DFT results

In the lab, Cu2ZnGeSe4 (phase not stated) at ambient pressure shows a band gap of 1.63 eV (direct). We ran HSEsol on stannite-type CZGeSe (at 2 GPa) and found that its theoretical band gap E$_{g}$ is 0.84 eV.
We ran r²SCAN+SOC on VO$_{2}$ (vanadium(IV) oxide) in Fm$\bar{3}$m and found that its electronic density of states near the Fermi level (within about 0.2 eV) is 0.636 states/eV per atom, its maximum spin magnetic moment on a single atom is 1.176 Bohr magnetons and its maximum magnitude of the site-projected orbital moment is 0.021 Bohr magnetons.
We ran DFT (PBEsol) on NiCdF$_{6}$ in R$\bar{3}$ (remark: doubtful) and found that its effective mass of electrons is 3.38 m_0.
When MgIn$_{2}$SiSn$_{2}$ in Ibam is calculated with r2SCAN meta-GGA, the formation energy from the elements is 0.15 eV/atom.
When Cr$_{2}$Ir$_{3}$Cu in P4/mmm is calculated with PBEsol+DMFT, the largest screened d-shell local moment in the paramagnetic phase is 0.397 Bohr magnetons, the max. instantaneous d moment is 2.053 Bohr magnetons and the m*/m$_{band}$ is 1.241.
We ran mBEEF on Pb$_{4}$Po$_{3}$Te in Pm$\bar{3}$m and found that its mean atomic volume is 35.4 Å³ per atom.
We ran BEEF-vdW on Nb2Sn3Te10 in P-3m1 and found that its formation energy from the elements is -0.15 eV/atom.
When W$_{2}$C (tungsten hemicarbide) in P$\bar{3}$1m (-0.8% uniaxial strain along [0001]) is calculated with PET-OMat-S (machine-learned potential), the mean atomic volume is 12.7 Å³ per atom.
When CsHg in Pm$\bar{3}$m is calculated with MACE-MPA-0 (machine-learned potential), the Debye temperature from elastic constants is 59.65 K.
We ran mTASK on Ti$_{3}$C$_{2}$Si MAX phase (at 3 GPa) and found that its electronic density of states near the Fermi level (within about 0.4 eV) is 0.274 states/eV per atom.
When Zr$_{4}$CrN$_{5}$ in R$\bar{3}$m is calculated with HSE06 hybrid DFT, the theoretical band gap E$_{g}$ is 0.00 eV.
When RuCoNi$_{2}$ in Imm2 (+0.75% uniaxial strain along [001]) is calculated with DFT (PBEsol), the mean atomic volume is 11.3 Å³ per atom.